Ni2Al3 (P-3m1), randomly placed interstitial O atoms, 12.0 per 100 lattice sites, begun near sites of Ni, with those atoms pushed between the sites instead by DFT-PBEsol (remark: not fully relaxed) => shortest distance from O to the nearest O 2.39 Å, shortest distance from O to the nearest Ni 1.97 Å, shortest distance from O to the nearest Al 1.70 Å, shortest distance from Ni to the nearest Ni 2.48 Å, shortest distance from Ni to the nearest Al 2.28 Å, shortest distance from Al to the nearest Al 2.58 Å